{"compound": "EuTc2O8", "space_group": "No. 164", "method": "r2SCAN+U", "mean local plus induced spin moment per Eu atom [μ_B]": 6.99}
{"compound": "Cs2Ba2TeO6", "space_group": "C2/m", "method": "r2SCAN shifted to the HSE06 gap", "refractive index n for 589 nm light polarised normal to (001)": 1.77, "refractive index along the a axis at 589 nm": 1.80, "refractive index along the b axis at 589 nm": 1.81}
{"compound": "KLuCuS3", "space_group": "Cmcm", "method": "HSE06 hybrid DFT", "magnitude of the largest Cu magnetic moment within atomic spheres [μ_B]": 0.46, "magnitude of the largest S magnetic moment within atomic spheres [μ_B]": 0.13}
{"compound": "Ag2InS3", "space_group": "No. 9", "method": "r2SCAN meta-GGA", "Ag-4d N(E_F) per eV per Ag atom": 0.48, "In-5s N(E_F) per eV per In atom": 0.008, "In-5p N(E_F) per eV per In atom": 0.037, "S-3p N(E_F) per eV per S atom": 0.76}
{"compound": "CaCoGe2", "space_group": "No. 63", "method": "r2SCAN meta-GGA", "mean ε2 over 800–2500 nm (interband only, no Drude term)": 25}
{"compound": "Eu2IrH5", "space_group": "No. 107", "method": "HSE06 hybrid DFT", "calculated electronic band gap [eV]": 0.9}
{"compound": "FrLi3I4", "space_group": "No. 6", "method": "r2SCAN+rVV10", "distance to the convex hull [meV/atom]": 8, "mass per unit volume [g/cc]": 4.29, "formation energy with SOC [eV per atom]": -1.439}
{"compound": "Sc5In2Bi2", "space_group": "No. 64", "method": "r2SCAN+rVV10", "calculated electronic band gap [eV]": 0.0}
{"compound": "ScTaPt2Sn2", "space_group": "Pmn21", "method": "r2SCAN meta-GGA", "calculated spin-orbit-corrected direct band-gap energy [eV]": 0.90}
{"compound": "Ca3Ni7Al2", "space_group": "R-3m", "method": "r2SCAN meta-GGA", "average Bader volume of Ca [Å³]": 12.9, "average Bader volume of Ni [Å³]": 18.0, "average Bader volume of Al [Å³]": 7.8}
{"compound": "MgHfBi", "space_group": "No. 129", "method": "r2SCAN meta-GGA", "C11 [GPa]": 115, "C12 [GPa]": 55.2, "C13 [GPa]": 38.1, "C33 [GPa]": 133, "C44 [GPa]": 31.7, "C66 [GPa]": 62.2}
{"compound": "UO2(O2)·4H2O", "space_group": "No. 15", "method": "r2SCAN+rVV10", "shear modulus μ [GPa]": 12.9, "modulus of elasticity in tension [GPa]": 33.6, "ν": 0.30, "mass per unit volume [g/cc]": 3.90, "K [GPa]": 23.7, "A_U": 2.6, "experimental value": "density = 3.58 g/cm³ (studtite)"}
{"compound": "Pd8GaSi2", "space_group": "No. 12", "method": "r2SCAN meta-GGA", "formation energy per atom [eV per atom]": -0.6}
{"compound": "RbNpTeSe", "space_group": "R3m", "method": "r2SCAN+rVV10", "Se-site V_zz [×10²¹ V/m²]": 0.53, "quadrupole asymmetry parameter for selenium": 0.02}
{"compound": "Pd4Au3", "space_group": "No. 71", "method": "r2SCAN meta-GGA", "DOS at the Fermi level [per eV per atom]": 0.93}
{"compound": "La2MgPd3Ge4", "space_group": "P-4m2", "method": "r2SCAN meta-GGA", "atomic volume [A^3/atom]": 20}
{"compound": "Li4Tb3ErS8", "space_group": "R-3m", "method": "r2SCAN shifted to the HSE06 gap", "RI at 589 nm (polarization ⊥ c)": 2.49, "refractive index n_c at 589 nm": 2.37}
{"compound": "DyNiGe", "space_group": "Pnma", "method": "r2SCAN meta-GGA", "average Bader volume of Dy [Å³]": 16.0, "average Bader volume of Ni [Å³]": 16.0, "average Bader volume of Ge [Å³]": 20.4}
{"compound": "KCuFe2Cl8", "space_group": "No. 147", "method": "HSE06 hybrid DFT", "calculated smallest direct gap [eV]": 1.92}
{"compound": "SrLa2PtO6", "space_group": "P21/c", "method": "r2SCAN shifted to the HSE06 gap", "direct absorption onset at α = 1 μm⁻¹ [eV]": 4.04, "calculated optical absorption onset relative to E_g [eV]": 0.13, "direct absorption onset at α = 10 μm⁻¹ [eV]": 5.46, "direct absorption coefficient at 589 nm [per μm]": 0.00, "ideal PCE at 0.5 μm absorber thickness (direct transitions only) [%]": 0.0}
{"compound": "Rb3NaPu2Se6", "space_group": "No. 12", "method": "HSE06 hybrid DFT", "calculated smallest direct gap [eV]": 1.53}
{"compound": "ZnMn2CrO6", "space_group": "P1", "method": "r2SCAN+U", "C45 [GPa]": -11.3, "C46 [GPa]": -15.3, "C56 [GPa]": -15.4}
{"compound": "Ni3Mn2Sb(PO4)6", "space_group": "No. 1", "method": "r2SCAN+U", "antimony 5p occupation number per atom": 1.1, "mean energy of the filled antimony 5p states measured from the Fermi level [eV]": -7.49, "phosphorus 3p occupation number per atom": 1.1, "mean energy of the filled phosphorus 3p states measured from the Fermi level [eV]": -5.51, "oxygen 2p occupation number per atom": 5.1, "mean energy of the filled oxygen 2p states measured from the Fermi level [eV]": -3.45}
{"compound": "RbKGeSe2S", "space_group": "C2/m", "method": "r2SCAN+rVV10 shifted to the HSE06 gap", "refractive index along the b axis at 589 nm": 1.99, "RI at 589 nm (vibration direction 63° from a)": 2.15, "n at 589 nm along the indicatrix axis 26° from the crystallographic c axis": 2.21}
{"compound": "Mn2AlCr3S8", "space_group": "No. 166", "method": "r2SCAN meta-GGA", "total magnetic moment per atom [Bohr magnetons per atom]": 0.0}
{"compound": "ScGa", "space_group": "No. 65", "method": "r2SCAN meta-GGA", "formation energy per atom [eV per atom]": -0.6}
{"compound": "GdMn2Ge2", "space_group": "I4/mmm", "method": "r2SCAN meta-GGA", "atomic volume [A^3/atom]": 18}
{"compound": "Sr2SnBi4", "space_group": "No. 115", "method": "r2SCAN+rVV10", "Sr-4d N(E_F) per eV per Sr atom": 0.25, "Sn-5s N(E_F) per eV per Sn atom": 0.025, "Sn-5p N(E_F) per eV per Sn atom": 0.052, "Bi-6s N(E_F) per eV per Bi atom": 0.019, "Bi-6p N(E_F) per eV per Bi atom": 0.32}
{"compound": "Ni5Ga2Si", "space_group": "I4/mmm", "method": "r2SCAN meta-GGA", "Ni–Ni nearest-neighbor distance [Å]": 2.45, "shortest Ni–Si bond length [Å]": 2.45, "shortest Ni–Ga bond length [Å]": 2.47}
{"compound": "MgZr3Ti2", "space_group": "P4/mmm", "method": "r2SCAN meta-GGA", "incompressibility [GPa]": 82}
{"compound": "AuIrF6", "space_group": "No. 2", "method": "r2SCAN+rVV10", "formation energy per atom [eV per atom]": -1.4}
{"compound": "SrBi2Te4", "space_group": "No. 63", "method": "r2SCAN+rVV10", "absolute value of eQV_zz/h at the bismuth nucleus [MHz]": 119, "highest zero-field quadrupole resonance frequency of the Bi nuclei [MHz]": 19.8}